| formula | system | method | remark | result |
|---|---|---|---|---|
| clean, unfunctionalized surface of amorphous HfO₂ | reaction [C6H6N]* + Ru(tmm)(CO)3 → [C6H6N]Ru(tmm)(CO)2* + CO (Ru(tmm)(CO)3 = tricarbonyl(trimethylenemethane)ruthenium) at a full inhibitor layer of aniline (bound by aniline → C6H6N* + H*; 1.7 per nm²), 10 Pa gas pressure, 1.19 nm² cell | transition-state theory on rev-vdW-DF2//r²SCAN+rVV10 | not checked against measurements; an unconfirmed saddle; one patch of a glass that a learned potential made; with estimated vibrations | log10 k_fwd (k_fwd in s⁻¹, adsorbed reactant) at 250 °C -8.7 |
| bare Cu(111) | reaction Hf(MeCp)2Me2 → Hf(MeCp)2Me* + Me* (Hf(MeCp)2Me2 = dimethylbis(methylcyclopentadienyl)hafnium) at a full inhibitor layer of aniline (bound by aniline → C6H6N* + ½ H2; 5.4 per nm²), 1.48 nm² cell, gas at 10 Pa | transition-state theory on r²SCAN+rVV10 | not checked against measurements; a higher saddle may lie on the way; a surface atom is drawn up, over an unknown barrier; from a constrained structure, not a true saddle; with estimated vibrations | log10 of the forward prefactor in s⁻¹ at 250 °C, with the adsorbed state as the initial state 12.2; log10 k_fwd (k_fwd in s⁻¹, adsorbed reactant) at 250 °C -18.1 |
| amorphous MoO3 with 4.1 OH per nm² (a model of molybdenum's native oxide), carrying the product of O-H* + Ru(tmm)(CO)3 → O-Ru(CO)3(tmm·H)* | reaction Ru(CO)3(tmm·H)* + H2 → RuH(CO)3(tmm·H)* + H* (with that H on an atom that held the fragment), supercell area of 1.46 nm² | r²SCAN+rVV10 | one patch of a glass that a learned potential made; the path was followed in a higher electronic state | interatomic distance across the newly formed H–O bond in the relaxed product 1.02 Å; interatomic distance across the newly formed Ru–H bond in the relaxed product 1.62 Å |
| Si(100)-(2×1), with one H on each dimer atom, carrying the product of Si-H* + Mo(NMe2)4 → Si-Mo(NMe2)3* + HNMe2 | H2 adsorbed, 1.18 nm² cell, gas at 10 Pa | transition-state theory on optB88-vdW//r²SCAN+rVV10 | not checked against measurements; the precursor's own reaction is doubtful | log10 of the fractional coverage of physisorbed or chemisorbed intact molecules in equilibrium with the gas at 250 °C, not counting reactions -9.6 |
| clean W(110) surface | tetrakis(dimethylamido)hafnium adsorbed on a full inhibitor layer of imidazole (bound by imidazole → C3H3N2* + ½ H2; 6.1 per nm²), less one molecule per cell,, supercell area of 1.48 nm² | rev-vdW-DF2//r²SCAN+rVV10 | not checked against measurements; the inhibitors move aside, over an unknown barrier | adsorption energy of the intact molecule, negative when bound -1.02 eV |
| disordered RuO₂/Ru(0001) with 3.8 OH nm⁻², a stand-in for ruthenium's native oxide | reaction Ru(EtCp)2 → C14H17Ru* + H* (by C-H scission; Ru(EtCp)2 = bis(ethylcyclopentadienyl)ruthenium) at a full inhibitor layer of bis(dimethylamino)dimethylsilane (bound by SiMe2(NMe2)2 + H* → SiC4H12N* + C2H7N; 1.9 per nm²), 10 Pa gas pressure, 1.57 nm² cell | transition-state theory on optB88-vdW//r²SCAN+rVV10 | not checked against measurements; an unconfirmed saddle; its electronic state is in doubt; one patch of a glass that a learned potential made; the product can fall back, so it assumes a further step that takes 1 s; with estimated vibrations | common logarithm of the net per-site reaction rate in s⁻¹ at 150 °C, competition from other reactions ignored -38.1; common logarithm of the net per-site reaction rate in s⁻¹ at 250 °C, competition from other reactions ignored -33.6; common logarithm of the net per-site reaction rate in s⁻¹ at 350 °C, competition from other reactions ignored -30.5 |
| amorphous Ta2O5 with 4.7 OH per nm², carrying the product of O-H* + RuCpEt(CO)2 → O-Ru(C5H5)(CO)2* + C2H6 | H2 adsorbed, 1.27 nm² cell | HSE06-D3(BJ)//r²SCAN+rVV10 | not checked against measurements; one patch of a glass that a learned potential made; the slab has a lower form | adsorption energy of the intact molecule, negative when bound -0.10 eV |
| clean Ru(0001) surface | reaction C7H15F3NSi* → CH2* + C6H13F3NSi* at a full inhibitor layer of (dimethylamino)dimethyl(3,3,3-trifluoropropyl)silane (bound by SiMe2(C2H4CF3)(NMe2) → SiC7H15NF3* + ½ H2; 1.9 per nm²), supercell area of 1.57 nm² | transition-state theory on rev-vdW-DF2//r²SCAN+rVV10 | r2SCAN+rVV10 missed its lab check on layers' densities and losses; the products may lie far above their lowest places; with estimated vibrations | log10(k_rev/s⁻¹) at 250 °C 7.9 |
| wz-CoO(0001) with 5.7 bridging OH nm⁻², as a model of the native oxide on cobalt | reaction Ru(tmm)(CO)3 → C7H5O3Ru* + H* (by C-H scission; Ru(tmm)(CO)3 = tricarbonyl(trimethylenemethane)ruthenium) at a full inhibitor layer of ethanol (bound by EtOH + OH* → C2H5O* + H2O; 5.7 per nm²), supercell area of 1.40 nm² | rev-vdW-DF2//r²SCAN+rVV10 | not checked against measurements; an unconfirmed saddle; the inhibitors move aside, over an unknown barrier; this method nearly closes the oxide's gap | transition-state energy relative to the separated reactants 2.58 eV; reaction barrier from the adsorbed state 2.89 eV; ΔETS, inhibited minus uninhibited surface, each at its best site 2.25 eV |
| TiN(100) (clean surface) | reaction C2H5S* → C2H5* + S* at a full inhibitor layer of diethyl disulfide (bound by Et2S2 → 2 C2H5S*; 2.8 per nm²), supercell area of 1.78 nm² | transition-state theory on r²SCAN+rVV10 | this method missed its lab check on layers' densities and losses; a lower path may exist; with estimated vibrations | common logarithm of the preexponential factor (in s⁻¹) of the forward rate constant at 250 °C 13.5; log10 of the forward rate constant in s⁻¹ at 250 °C -4.7 |
| clean Co(0001) surface | reaction Mo(NtBu)2(NMe2)2 → C12H29MoN4* + H* (by C-H scission; Mo(NtBu)2(NMe2)2 = bis(tert-butylimido)bis(dimethylamido)molybdenum), supercell area of 1.47 nm² | rev-vdW-DF2//r²SCAN+rVV10 | r2SCAN+rVV10 missed its lab check on barriers | reaction barrier from the adsorbed state 0.55 eV; transition-state energy relative to the separated reactants -1.64 eV |
| hydroxylated rutile SnO2(110), with 4.7 terminal OH and 4.7 bridging OH per nm² | reaction O-[C3H9Si]* + Hf(NMe2)4 → O-Hf(NMe2)3* + [C3H9Si]NMe2 (Hf(NMe2)4 = tetrakis(dimethylamido)hafnium) at a full inhibitor layer of (dimethylamino)trimethylsilane (bound by SiMe3(NMe2) + H* → SiC3H9* + C2H7N; 2.3 per nm²), 1.29 nm² cell, gas at 10 Pa | transition-state theory on optB88-vdW//r²SCAN+rVV10 | not checked against measurements; a higher saddle may lie on the way; an electron may have moved between the precursor and the surface; an unconfirmed saddle; may be too low, as electrons probably enter the slab's coarsely sampled conduction band; other bonds change too; sensitive to the slab's thickness; the true top may be higher; with estimated vibrations | common logarithm of the net per-site reaction rate in s⁻¹ at 150 °C, competition from other reactions ignored -16.0; common logarithm of the net per-site reaction rate in s⁻¹ at 250 °C, competition from other reactions ignored -14.0; common logarithm of the net per-site reaction rate in s⁻¹ at 350 °C, competition from other reactions ignored -12.6 |
| clean Mo(110) surface | reaction InCp → In* + C5H5* (InCp = (cyclopentadienyl)indium) at a full inhibitor layer of butanethiol (bound by BuSH → C4H9S* + ½ H2; 5.9 per nm²), supercell area of 1.54 nm² | r²SCAN+rVV10 | not checked against measurements; other bonds change too; the inhibitors move aside, over an unknown barrier | reaction energy from the separated reactants to the adsorbed products 1.26 eV |
| α-cristobalite SiO₂(101) surface with 4.9 Cl atoms per nm² | reaction MoOCl4 → MoOCl3* + Cl* (opening one of the surface's Si-O bonds), 10 Pa gas pressure, 1.63 nm² cell | transition-state theory on optB88-vdW//r²SCAN+rVV10 | r2SCAN+rVV10 missed its lab check on sticking probabilities; a lower path may exist; the product can fall back, so it assumes a further step that takes 1 s; with estimated vibrations | common logarithm of the net per-site reaction rate in s⁻¹ at 150 °C, competition from other reactions ignored -36.0; common logarithm of the net per-site reaction rate in s⁻¹ at 250 °C, competition from other reactions ignored -29.4; common logarithm of the net per-site reaction rate in s⁻¹ at 350 °C, competition from other reactions ignored -25.6; common logarithm of the net per-site reaction rate in s⁻¹ at 450 °C, competition from other reactions ignored -23.8 |
| amorphous Al₂O₃ with 7.2 OH per 100 Å² of surface | MoCl5 adsorbed on a full inhibitor layer of FC6H4NH2 (bound by FC6H4NH2 + OH* → C6H5NF* + H2O; 3.6 per nm²), less one molecule per cell,, supercell area of 1.11 nm² | HSE06-D3(BJ)//r²SCAN+rVV10 | not checked against measurements; includes a rearrangement of the surface; one patch of a glass that a learned potential made; the slab has a lower form | adsorption energy of the intact molecule, negative when bound -1.72 eV |
| NH₂/OH/NH-terminated amorphous Si₂N₂O (1.7, 3.4 and 3.4 groups/nm², respectively) | reaction O-H* + Ru(PhEt)(Et-chd) → O-Ru(Et-chd)(PhEt·H)* (Ru(PhEt)(Et-chd) = (1-ethyl-1,4-cyclohexadiene)(ethylbenzene)ruthenium), 10 Pa gas pressure, 1.18 nm² cell | transition-state theory on r²SCAN+rVV10 | this method missed its lab check on sticking probabilities; a higher saddle may lie on the way; a lower path may exist; an unconfirmed saddle; crowded by its periodic images; from a constrained structure, not a true saddle; its edge-sharing tetrahedra may be unusually reactive; one patch of a glass that a learned potential made; the slab has a lower form; with estimated vibrations | log10 of the forward prefactor in s⁻¹ at 250 °C, with the adsorbed state as the initial state 11.3; log10 k_fwd (k_fwd in s⁻¹, adsorbed reactant) at 250 °C -2.4 |